Simulation summary

Compound & Symmetry & Method & Effective paramagnetic moment μ$_{eff}$ of the isolated f-electron ion at 300 K [μB] \\
\hline
AuYb & #62 & the free ion's multiplets & 0.00 \\
Zn$_{3}$HgRh$_{2}$U$_{3}$ & #189 & the free ion's multiplets & 3.7 \\
LaEuO2I2 & Pmma & the free ion's multiplets & 3.1 \\
YEuO$_{3}$ & #156 & the free ion's multiplets & 3.1 \\
NbEuNaKO$_{5}$ & #129 & the free ion's multiplets & 3.1 \\
YbVO4 & I41/a & the free ion's multiplets & 4.5 \\
CuMgSm & #189 & the free ion's multiplets & 1.6 \\
Sm3InC & Pm-3m & the free ion's multiplets & 1.6 \\
USbN & #129 & the free ion's multiplets & 3.7 \\
europium disilicate & #12 & the free ion's multiplets & 3.1 \\